Task: estimate the rev-vdW-DF2 result for *RuH(PF<sub>2</sub>) → *Ru(PF<sub>2</sub>) + *H over Ru(0001) (remark: this method puts whole depositions too far uphill).
Answer: reaction energy with each species adsorbed separately 0.01 eV

Task: estimate the RPBE//rev-vdW-DF2 result for *N<sub>2</sub>H<sub>4</sub> → *NH<sub>2</sub>NH + *H over Mo(110) (remark: not checked against measurements).
Answer: reaction energy with each species adsorbed separately -1.12 eV